DFT results

| compound | case | theory | remark | binding energy Eb of the copper 2p3/2 level with respect to the Fermi energy after calibration to one experimental line [eV] | Cu 2p3/2 relative binding energy (substrate line set to zero) [eV] |
|---|---|---|---|---|---|
| clean Cu(111) | surface Cu atom (bonded to 9 Cu, and to F of the adsorbate; level with the adsorbate-free surface's top heavy atom; one of 4 alike) beside reacted F2 (split into 2 × F (on Cu)), θ = 1.14 nm⁻² | RPBE ΔSCF on r²SCAN+rVV10 geometries | its lab check passed, but had no case like this; other products may be lower | 932.35 | -0.46 |